Simulation summary

Crystal & Space group & Case & Method & Remark & Result & measured \\
\hline
Zr-Ni-Sn compound ZrNi$_{2}$Sn & No. 194 & (11-20) face, 10.6-Å-thick slab & GAM & - & calculated energy gap 0.00 eV & bulk ZrNi2Sn (Heusler, Fm-3m): band gap = 0 eV (a metal, no gap) \\
Au-Cu compound Au$_{3}$Cu$_{2}$ & - & thin film exposing the (001) face, ~13 Å thick ({111} of the parent tetragonal lattice) & DFT-r2SCAN & doubtful & average DOS within approximately ±0.2 eV of the Fermi level 0.294 states/eV per atom & - \\
Pb$_{2}$SrB$_{3}$P$_{3}$O$_{15}$ & No. 5 & - & TM & doubtful & electron effective mass m* 1.42 m_e & - \\
La-Pt-Zn compound La$_{3}$Pt$_{2}$Zn$_{4}$ & No. 12 & neutral Zn vacancy (VZn) (next to 1 Pt and 2 Zn), vs. pure elements, 27 atoms/cell & N12 & doubtful: it includes the strain energy of another functional's geometry & formation enthalpy 1.20 eV & - \\
(100)-oriented MoCs$_{2}$OCl$_{5}$ surface & No. 107 & 14.3-Å-thick slab & DFT-PBEsol & - & electron affinity χ 4.77 eV & - \\
NbWO4 & I41md & neutral W vacancy, 36-atom cell, from the pure elements & DFT-PBEsol & - & formation enthalpy 1.04 eV & - \\
antifluorite Mg2Ge & Fm-3m & Rh substituting for Mg, 6.25% Rh & GAM & - & calculated energy gap between occupied and unoccupied states 0.000 eV & - \\
Ag₂NaAsO₄ & #121 & Bi(As) defect, 1 in every 4 substituted & DD-r2SCANH & - & calculated widest DOS gap near the Fermi level E$_{F}$ 2.593 eV; calculated energy gap between occupied and unoccupied states 2.593 eV & - \\
Cr-Mo-Ru compound CrMoRu$_{6}$ & No. 187 & - & SevenNet-l3i5 (machine-learned potential) & - & B$_{0}$ 294 GPa & - \\
CuCdHgAlSe4 & I-4 & - & WC & doubtful: it includes the strain energy of another functional's geometry & CuHg$_{2}$AlSe$_{4}$–CuCd$_{2}$AlSe$_{4}$ mixing energy (I-4 endmembers as reference) 0.393 meV per atom & - \\
MgTaIr2 & P4/mmm & neutral Mg-on-Ir antisite, 32-atom cell, from the pure elements & LAK & doubtful: it includes the strain energy of another functional's geometry & formation enthalpy 1.64 eV & - \\
(100)-oriented LiNaSeO$_{4}$ surface & No. 82 & 10.5-Å-thick slab & HSEsol & - & calculated energy gap 5.87 eV & - \\